First-principles data

compound	space group	system	method	remark	result	expt.
WMoSe4	Pmmn	sheet, 2 layers	r²SCAN+D3(BJ)-ATM	-	electron affinity (EA) 3.88 eV	-
Fe2Ni	Cmme	-	r2SCAN	-	electronic density of states near the Fermi level (within about 0.2 eV) 0.741 states/eV per atom; spin polarisation in the vicinity of the Fermi level -64.12 %; largest local spin magnetic moment μ_spin 2.737 μB	-
BaZnF4	Cmc21	(110) surface, 4.0 Å film	r2SCAN	-	electron affinity (EA) 1.51 eV	-
PbSiC2	P3m1	neutral lithium interstitial (Li_i), 36-atom cell, from the pure elements	MACE-MPA-0 (machine-learned potential)	-	formation energy E_f 0.11 eV	-
zinc-blende GaAs	F-43m	(110) surface plane, 16.3 Å film	HSE06@PBE	-	calculated lowest direct band-gap energy E_dir 1.255 eV	bulk GaAs (cubic, F-43m): band gap = 1.42 eV (direct)
Si3CGe2	I-4m2	-	MACE-MPA-0 (machine-learned potential)	doubtful: it relaxed to a cell whose proportions differ from the given one's by over 8%	mean atomic volume 17.1 Å³/atom	-
Li3NaC2O6	C2/m	-	PBE	-	electron effective mass 0.77 m₀	-
BiPtHf	I4mm	-	PBE	-	lowest q = 0 optical phonon frequency ν_opt (minus sign if imaginary) 36.26 cm-1	-
ScBi2FeO6	R3	neutral Fe-on-Bi antisite (site 1 of 2), 30-atom cell	LDA	-	net spin magnetic moment per cell 20 μB; largest local spin magnetic moment μ_spin 4.094 μB	-
perovskite MgNaF3	Pnma	neutral oxygen interstitial (O_i), 40-atom cell, from the pure elements	r2SCAN	-	formation energy E_f 3.30 eV	-
TiZrO4	I-4m2	(100) surface plane, 7.8 Å film	PBE	-	electron affinity (EA) 3.82 eV	-
chalcopyrite MgSiAs2	-	(110) surface plane, 8.4 Å film	PBEsol	-	mean nearest-neighbour distance 2.387 Å; slab thickness between the outermost nuclei 7.177 Å; shortest interatomic contact 2.243 Å	-
wurtzite MgTe	-	neutral magnesium-site vacancy (V_Mg), 36-atom cell	r2SCAN	-	net spin magnetic moment per cell 2 μB; largest local spin magnetic moment μ_spin 0.230 μB	-
Bi4YLaLi6	P2/m	antimony substituting for bismuth (Sb_Bi) (next to 2 La, 7 Li and 1 Y), 1 in 8	PBE	-	energy of substitution -0.41 eV	-
Fe4Co	I4/mmm	(001) surface, 21.4 Å film	PBE	-	magnetic moment 2.43 μ_B/atom	-
Ga2Te3	Cc	-	PBE	-	mass per unit volume 5.223 g cm⁻³; mean nearest-neighbour distance 2.632 Å; a-axis length 12.90 Å; b 7.394 Å; lattice constant c 8.082 Å; β angle of the conventional unit cell 120.5 deg	Ga2Te3 (cubic, F-43m): density = 5.57 g/cm³ (298 K)